SG4 gives a (100) slab of K2NiF4-type Ca2O4Si (5.3 Å slab) a calculated band gap of 2.16 eV.
r2SCAN predicts that BeCl3Cs in #12 has a formation energy of -1.97 eV/atom.
r2SCAN predicts that Sb replacing Pt in AgPt2Se4 in #141 (1 of 8 replaced) has a density of states within about 0.4 eV of the Fermi level of 0.461 states/eV per atom.
PBEsol gives a neutral Br vacancy defect (next to 4 Na) in Br5Na3Rb2 in #12 (30-atom cell, μ_i = μ_i(pure element)) a formation energy of 3.98 eV.
PBEsol gives CoIrScSn in #216 an elastic Debye temperature of 340.6 K.
PBEsol gives Ge3Sc4 in #220 a formation energy of -0.89 eV/atom.
optPBE-vdW predicts that a (110) slab of MnTa in #221 (6.4 Å slab) has a net magnetic moment of 0.40 μB/atom.
r²SCAN+rVV10 predicts that Bi replacing Te in OSr2Te in #129 (1 of 8 replaced) (remark: doubtful: differences from other cells or methods may come from unequal k-meshes, smearings or other settings) has a largest spin moment on one atom of 0.514 μB.
PBEsol gives a neutral Mn vacancy defect in Cu3Au-type MnPd3 (simulation box of 32 atoms) a density of states within about 0.4 eV of the Fermi level of 1.092 states/eV per atom, a spin polarisation near the Fermi level of 10.88 %, a net spin moment of the cell of 31.93 μB and a largest spin moment on one atom of 3.947 μB.
PBEsol predicts that a (100) slab of Pb2SeTe in #59 (17.7 Å slab) (remark: doubtful) has a surface energy of 0.31 J/m2.
r²SCAN+D3(BJ) predicts that a neutral Ga antisite on the As site (site 2 of 4) in As4Ga4InN in #8 (30-atom cell, μ_i = μ_i(pure element)) has a formation energy of 1.61 eV.
HSE06 gives a (100)-oriented slab of CoRh2Se6 (approximately 9 Å thick, indexed in the unit cell of the ordered structure) a calculated band gap of 0.00 eV.